{"formula": "TlIr8W(100) surface", "sg": "Cmmm, no. 65", "xc": "RPBE", "adsorption energy of O by RPBE [eV]": 1.43}
{"formula": "Pt3Th(0001) surface", "sg": "P63/mmc, no. 194", "xc": "RPBE", "adsorption energy of O by RPBE [eV]": 0.57, "adsorption energy of CO by RPBE [eV]": -0.86, "adsorption energy of O less that of CO by RPBE [eV]": 1.42}
{"formula": "mitrofanovite Pt3Te4(0001) surface", "sg": "R-3m, no. 166", "xc": "RPBE", "adsorption energy of O by RPBE [eV]": 2.01, "adsorption energy of CO by RPBE [eV]": -0.01, "adsorption energy of O less that of CO by RPBE [eV]": 2.02}
{"formula": "iron monoboride (FeB)", "sg": "Cmcm, no. 63", "case": "(101) surface, slab: large", "xc": "RPBE", "adsorption energy of O by RPBE [eV]": -0.35}